Computed values

orthorhombic Al1 Ga1 Sc1 (#63) was studied in PET-OMat-S (machine-learned potential), where its formation energy from the elements equals -0.5 eV atom⁻¹. As measured, SrHfO3 (cubic perovskite, Pm-3m) at ambient pressure has a band gap of 6.1 eV. Within hybrid DFT (HSE06), cubic SrHfO3 (#221) (at 10 GPa) is found to have a calculated bandgap energy of 5.4 eV. Within DFT-PBEsol, tetragonal Al5 Ti3 (#123) (on the lattice of Ti3Pd5) is found to have a calculated bandgap energy of 0.0 eV. Sn2PtSSe5 (P3m1) was studied in optB86b-vdW, where its volume per atom equals 24 Å3/atom. tetragonal Ag1 As2 In3 S2 (#115) (at 1.5 GPa) was studied in optPBE-vdW, where its volume per atom equals 27 Å3/atom. Within QSGW, KTlO2 (R-3m) is found to have a calculated bandgap energy of 3.0 eV. Within DFT-PBEsol, trigonal Al1 Ga5 P1 Sb5 (#156) is found to have a volume per atom of 27 Å3/atom. monoclinic Cd1 Hg2 Mg1 S4 (#6) was studied in AM05 (remark: doubtful: it includes the strain energy of another functional's geometry), where its formation energy from the elements equals -0.5 eV atom⁻¹. orthorhombic Al2 As1 In2 N3 (#35) (at 3 GPa) was studied in HSE12, where its calculated bandgap energy equals 0.2 eV. Within PBEsol+SOC, PtNi7 (Fm-3m) is found to have a DOS within ~0.2 eV of EF of 1.615 states/eV per atom, a highest spin moment of any atom of 0.754 μB and a largest single-atom μ_orb (magnitude) of 0.083 μB. monoclinic Ge3 S2 Sn3 Te4 (#8) was studied in DFT-PBEsol, where its D_calc equals 6.018 g/cc, its unit-cell edge length b equals 4.181 Å, its β angle of the conventional unit cell equals 108.9 degrees and its average distance between S and its 3 nearest neighbours equals 2.686 Å. tetragonal Cu1 In1 O3 S1 Sr2 (#129) (+1.6% biaxial strain in the (001) plane) was studied in DFT (r2SCAN), where its minimum optical phonon frequency ω_min at the Γ point (imaginary modes negative) equals -60.56 cm-1. Within DFT (r2SCAN), rhombohedral Al2 In1 N7 Y4 (#160) is found to have a volume per atom of 13 Å3/atom. Within DFT (r2SCAN), monoclinic Mo10 Nb1 Ta1 (#12) is found to have a DOS within ~0.4 eV of EF of 0.504 states/eV per atom, a highest phonon frequency at q = 0 for the cell used in the calculation of 272.6 cm-1 and a ΔH_mix relative to NbMo5 (Cmmm) and TaMo5 (Cmmm) of 0.069 meV atom⁻¹. Within DFT-PBEsol, trigonal Li3 Lu2 Sc1 Se6 (#162) is found to have a formation energy from the elements of -1.6 eV atom⁻¹. Within DFT (LDA), orthorhombic Pb1 S2 Sn1 (#26) (remark: doubtful: it includes the strain energy of another functional's geometry) is found to have a formation energy from the elements of -0.5 eV atom⁻¹. Within DFT (LDA), cubic Cu1 Ti3 (#223) is found to have a minimum optical phonon frequency ω_min at the Γ point (imaginary modes negative) of 129.2 cm-1. Within SCAN, rhombohedral Al1 Pd2 Y1 (#166) is found to have a formation energy from the elements of -1.0 eV atom⁻¹. trigonal As2 Ni2 Sr1 (#164) was studied in DFT (r2SCAN), where its ρ(300 K) equals 18 μΩ-cm. Within DFT-PBEsol, monoclinic N3 Nb1 Ta1 V1 (#8) is found to have a minimum optical phonon frequency ω_min at the Γ point (imaginary modes negative) of 208.9 cm-1. tetragonal Ge1 S5 Sn4 (#79) was studied in DFT-PBEsol, where its formation energy from the elements equals -0.4 eV atom⁻¹. Cs2CaH2F2 (I4/mmm) was studied in DFT (LDA), where its calculated smallest valence-to-conduction band gap at the same k-point equals 3.120 eV. L10 IrMn (P4/mmm) (+3.6% shear strain between [110] and [001]) was studied in PBEsol+DMFT, where its largest local d moment surviving at long times in the paramagnet equals 3.046 μB and its instantaneous d-shell moment (maximum over sites) equals 3.345 μB. Within DFT (r2SCAN), L21 FeCo2Ga (+0.75% uniaxial strain along [111]) (remark: without LO-TO splitting) is found to have a maximum zone-center phonon frequency (no LO-TO splitting) of 268 cm-1.